Si(100)-(2×1), with one OH and one H on each dimer, and every OH on the same side of the row, recoil ejection of Si from the surface, kick along the outward normal to the Si atom, which has 4 Si-Si bonds to the surface and lies 3.26 Å below the highest atom, 1.18 nm² cell at 0 K, one trajectory after a recoil of 14.11 eV by r2SCAN molecular dynamics => magnetic moment within the Si's atomic spheres (at 5.57 fs) 0.00 μB, magnetic moment within the Si's atomic spheres (at 11.74 fs) 0.00 μB, magnetic moment within the Si's atomic spheres (at 17.58 fs) 0.00 μB, magnetic moment within the Si's atomic spheres (at 25.47 fs) 0.00 μB, magnetic moment within the Si's atomic spheres (at 34.33 fs) 0.18 μB, magnetic moment within the Si's atomic spheres (at 44.18 fs) 0.30 μB